Crystal & Space group & Case & Functional & Remark & Result & experiment \\
\hline
monoclinic MoO$_{6}$TiZn & No. 8 & - & RPBE & - & formation energy per atom -2.18 eV atom⁻¹ & - \\
TiS2 & P63mc & on the lattice of SnS2 & PBE & - & direction-averaged hole mass m$_{h}$ (harmonic mean) 0.743 m_0 & - \\
orthorhombic BCoFe & No. 46 & under biaxial strain of -1.5% in the (001) plane & LDA & - & lattice constant a 4.047 angstrom; unit-cell parameter b 4.847 angstrom; lattice parameter c 4.986 angstrom; density 8.530 g/cc; mean nearest-neighbour distance 2.072 angstrom; shortest Co–neighbor distance in the first coordination shell 2.095 angstrom & - \\
hexagonal Ni$_{3}$Pd & No. 187 & - & r2SCAN & doubtful: it includes the strain energy of another functional's geometry & formation energy per atom 0.12 eV atom⁻¹ & - \\
trigonal magnesium orthogermanate & No. 164 & - & r2SCAN & - & c$_{13}$ 62.01 GPa; c$_{33}$ 343.4 GPa; c$_{44}$ 69.25 GPa & - \\
monoclinic AgCuIn & No. 8 & - & PBEsol & - & lattice constant a 13.44 angstrom; unit-cell parameter b 4.468 angstrom; lattice parameter c 7.924 angstrom; density 9.663 g/cc; mean nearest-neighbour distance 2.676 angstrom; conventional-cell β 124.2 ° & - \\
trigonal Cu$_{2}$GaO$_{4}$Sc & No. 164 & under biaxial strain of -3% in the (0001) plane & r2SCAN & - & strain-induced change in total energy 18.52 meV/atom; average in-plane stress (σ$_{xx}$ + σ$_{yy}$)/2 (tensile > 0) -8.801 GPa & - \\
Te3Cl2 & P21/c & - & optB88-vdW & doubtful: it includes the strain energy of another functional's geometry & formation energy per atom -0.39 eV atom⁻¹ & formation enthalpy = -154 kJ/mol (298 K, e.m.f. of galvanic cells) \\